formula  space group  case  functional  remark  result
beta-Ga2O3  -  pair made of S replacing O and the Ga self-interstitial, charge +3, on the Ga site with 4 O at 1.84 to 1.87 Å and the O site with 3 Ga at 1.84 to 1.94 Å, atom: S with 4 Ga at 2.22 to 2.59 Å and 4 O at 2.85 to 2.87 Å, part of the defect  PBEsol ΔSCF on r2SCAN geometries  such values missed their lab check, which had only other elements  S 2p core-level binding energy shift relative to substitutional S on the O site in charge state 0 0.99 eV
SiH4 adsorbate on the NiSi(111) slab with mixed Ni–Si termination and a pre-existing Cl adlayer of 6.9 atoms/nm²  -  A = 1.16 nm²  RPBE//rev-vdW-DF2  the same calculation in rev-vdW-DF2 missed its lab check on clean surfaces  adsorbate binding energy (negative = attractive) 0.53 eV
(K,Ta)-substituted perovskite BaTiO3 with 2 K_Ba and 2 Ta_Ti in a 8-f.u. cell  -  single stress-free SQS cell, Cm  r2SCAN+rVV10  not checked against measurements  average length of the bonds to tantalum 1.992 angstrom; minimum bond length around Ta 1.971 angstrom; effective number of neighbours coordinating tantalum 6; largest Ta displacement magnitude u_max from ideal positions 0.05 angstrom; largest O displacement magnitude u_max from ideal positions 0.06 angstrom
EtSH adsorbed on bare WC(0001), ending in W  -  coverage 1.14 per nm², reacted: split into C2H5S (on W) and H (on W), 1 S-H bond opened  r2SCAN+rVV10  this method missed its lab check; other products may be lower  energy change on reactive adsorption of the gas-phase molecule (negative if exothermic) -3.94 eV
reaction Ta(Cp)* → Ta* + (Cp)* on Si-terminated TaSi2(10-12) precovered with 15.7 Si per nm²  -  A = 1.53 nm²  optB88-vdW//rev-vdW-DF2  this method puts whole depositions too far uphill; the surface itself rearranges; the layer rearranges into a lower form than its reference; an adsorbed state may be short-lived; the layer has a lower arrangement that the search missed; the layer is metastable  ΔE of reaction with adsorbates at infinite separation 0.74 eV
amorphous Si2N2O with surface concentrations [NH2] = 1.7 nm⁻², [OH] = 3.4 nm⁻² and [NH] = 3.4 nm⁻²  -  etch step (*N)(*O)2SiF + HF(g) → (*O)2SiF2 + *NH (HF breaking the Si-N back bond), Si site, starting neighbours F 1.59 Å, O 1.62 Å, O 1.62 Å, N 1.70 Å, the 1.70 Å bond breaks, 1.18 nm² surface cell  transition-state theory on RPBE//r2SCAN+rVV10  r2SCAN+rVV10 missed its lab check on barriers; its edge-sharing tetrahedra may be unusually reactive; one patch of a glass that a learned potential made; one site of one small amorphous model; the surface is metastable, as it has a lower form  log base 10 of the number of barrier crossings per second per open site from the gas at 250 °C and 1 Torr -7.6; log base 10 of the number of barrier crossings per second per open site from the gas at 600 °C and 1 Torr -3.4; log10 of the rate constant in s⁻¹ for reaction from the adsorbed state at 25 °C -12.6; log10 of the rate constant in s⁻¹ for reaction from the adsorbed state at 250 °C -1.7; log10 of the rate constant in s⁻¹ for reaction from the adsorbed state at 600 °C 4.2
first transition state in aqueous cleavage of the Si-O bond of Si(CH3)(OH)2-OSiH3 (cluster model of a low-k organosilicate) by HF2⁻  -  6 further explicit waters, etchant at 1 mol/L, associative path; at this point: Si-F forms  ωB97M-V/SMD//B3LYP-D4  -  WBI of the Si–O bond to the leaving group 0.65; charge of the central Si in Knizia's intrinsic atomic orbital scheme 1.81 e; charge of the departing O atom in the intrinsic atomic orbital basis -1.03 e; WBI of the forming Si–F bond 0.19
wurtzite ZnO  P63mc  Mn on Zn's site, charge +1, 4 unpaired electrons, no free-carrier scattering, 1e20 defects/cm³, averaged over directions  HSE06 (partly with r2SCAN force constants) + T-matrix and Boltzmann transport  the same calculation in r2SCAN missed its lab check on dopants that give free carriers; the defect's scattering is probably a little low; leaves out scattering by the defect's spin or reorientation; from a small supercell, whose images affect the defect strongly  κ_lat(200 K) 56.6 W m⁻¹ K⁻¹; κ_lat(400 K) 28.6 W m⁻¹ K⁻¹; κ_lat(600 K) 18.6 W m⁻¹ K⁻¹
wurtzite AlN  P63mc  Si on Al's site next to a vacancy of N, net spin 1 μB at charge -1 and 0 μB at charge -2, in a metastable form at charge -1  HISS  one charge is never the lowest (negative U); such values missed their lab check  emission linewidth at 0 K for hole capture by the -2 charge state 0.49 eV
gas-phase dissociative ionization e⁻ + LaCl3(NMe3) → LaCl3 + NMe3⁺ + 2 e⁻  -  -  ωB97M-V//ωB97X-D3(BJ)  not checked against measurements  thermochemical threshold Eth(0 K) 9.22 eV
IrF6* on C2H5-precovered Ir(111), 4.8 C2H5 nm⁻²  -  A = 1.03 nm²  optB88-vdW//rev-vdW-DF2  the same calculation in rev-vdW-DF2 missed its lab check on clean surfaces  adsorbate binding energy (negative = attractive) -2.50 eV; ΔE_ads relative to the clean surface (positive = weaker adsorption) 0.03 eV
gaseous W(CH3CH2O)F5  -  -  ωB97X-D3(BJ)  -  total dipole moment 4.98 D